DFT results

- Tl$_2$Pd$_3$Se$_4$ in Fmmm, orthorhombic, (110) facet, 10.8 Å film: LAK (remark: doubtful: it includes the strain energy of another functional's geometry) surface energy 0.62 J/m²
- BaCaZn in P4/mmm, tetragonal, strontium dopant on a barium site, 12.5% Sr: r2SCAN meta-GGA electronic density of states near the Fermi level (within about 0.4 eV) 0.851 states/eV per atom